{"compound": "MgInAlO4", "space_group": "P4122", "system": "at 300 K", "method": "DFT (r2SCAN)", "cubic forces at classical thermal displacements percent of harmonic": 14, "four phonon percent of heat carrying phonons scattering": 2, "tunnelling percent of conductivity": 4}
{"compound": "RhGaS3", "space_group": "No. 62", "system": "600 K", "method": "DFT (r2SCAN)", "cubic forces at classical thermal displacements percent of harmonic": 21, "four phonon percent of heat carrying phonons scattering": 10, "tunnelling percent of conductivity": 1}
{"compound": "BeCd4Te5", "space_group": "No. 82", "system": "300 K", "method": "r2SCAN+rVV10", "cubic forces at classical thermal displacements percent of harmonic": 23, "four phonon percent of heat carrying phonons scattering": 18, "tunnelling percent of conductivity": 3}
{"compound": "Tm2CuS2O14Te2", "space_group": "No. 2", "system": "300 K", "method": "DFT (r2SCAN)", "cubic forces at classical thermal displacements percent of harmonic": 13, "four phonon percent of heat carrying phonons scattering": 16, "tunnelling percent of conductivity": 14}
{"compound": "Ti3O3N2", "space_group": "No. 63", "system": "600 K", "method": "DFT (r2SCAN)", "cubic forces at classical thermal displacements percent of harmonic": 18, "four phonon percent of heat carrying phonons scattering": 14, "tunnelling percent of conductivity": 20}
{"compound": "In4CdAs4S", "space_group": "No. 160", "system": "300 K", "method": "r2SCAN+rVV10", "cubic forces at classical thermal displacements percent of harmonic": 19, "four phonon percent of heat carrying phonons scattering": 28, "tunnelling percent of conductivity": 1}
{"compound": "BiIrZr", "space_group": "No. 216", "system": "600 K", "method": "DFT (r2SCAN)", "cubic forces at classical thermal displacements percent of harmonic": 19, "four phonon percent of heat carrying phonons scattering": 7, "tunnelling percent of conductivity": 1}
{"compound": "Cs2Sn(IO3)6", "space_group": "R-3", "system": "at 600 K", "method": "DFT (r2SCAN)", "cubic forces at classical thermal displacements percent of harmonic": 23, "four phonon percent of heat carrying phonons scattering": 24, "tunnelling percent of conductivity": 56}
{"compound": "ZrAgRbSeS2", "space_group": "No. 11", "system": "300 K", "method": "r2SCAN+rVV10", "cubic forces at classical thermal displacements percent of harmonic": 20, "four phonon percent of heat carrying phonons scattering": 11, "tunnelling percent of conductivity": 11}
{"compound": "CoAlO3", "space_group": "R-3", "system": "at 300 K", "method": "r2SCAN+U", "cubic forces at classical thermal displacements percent of harmonic": 11, "four phonon percent of heat carrying phonons scattering": 2, "tunnelling percent of conductivity": 1}
{"compound": "Ga4HgAs4Se", "space_group": "No. 160", "system": "600 K", "method": "r2SCAN+rVV10", "cubic forces at classical thermal displacements percent of harmonic": 25, "four phonon percent of heat carrying phonons scattering": 30, "tunnelling percent of conductivity": 12}
{"compound": "AlGaMgTe2Se2", "space_group": "No. 1", "system": "300 K", "method": "r2SCAN+rVV10", "cubic forces at classical thermal displacements percent of harmonic": 19, "four phonon percent of heat carrying phonons scattering": 8, "tunnelling percent of conductivity": 1}
{"compound": "211 MAX phase AlTa2C", "system": "300 K", "method": "DFT (r2SCAN)", "cubic forces at classical thermal displacements percent of harmonic": 12, "four phonon percent of heat carrying phonons scattering": 5, "tunnelling percent of conductivity": 0.00}
{"compound": "scandium aluminate perovskite", "system": "600 K", "method": "DFT (r2SCAN)", "cubic forces at classical thermal displacements percent of harmonic": 16, "four phonon percent of heat carrying phonons scattering": 12, "tunnelling percent of conductivity": 19}
{"compound": "NiSb2O6 (nickel antimonate)", "space_group": "No. 136", "system": "600 K", "method": "r2SCAN+U", "cubic forces at classical thermal displacements percent of harmonic": 18, "four phonon percent of heat carrying phonons scattering": 6, "tunnelling percent of conductivity": 4}
{"compound": "ZrLa2S5", "space_group": "No. 62", "system": "600 K", "method": "DFT (r2SCAN)", "cubic forces at classical thermal displacements percent of harmonic": 21, "four phonon percent of heat carrying phonons scattering": 14, "tunnelling percent of conductivity": 28}